First-principles data

formula, case, functional, remark, harmonic wavenumber [cm-1]
α-cristobalite SiO2(101) with 4.9 single silanols per nm², "gain peak (mostly the O-H stretch of OH bonded to Si) in the infrared difference spectrum (after less before, reacting groups only, field normal to the surface, 20 cm-1 line width) of the step O-HfCl3* + glycol → O-HfCl2(OCH2CH2OH)* + HCl (earlier: HfCl4 binds at O-H and loses Cl as HCl), 1.6 nm² cell", r²SCAN+rVV10, such values missed their lab check in r2SCAN+rVV10; the product may have lower forms, 3809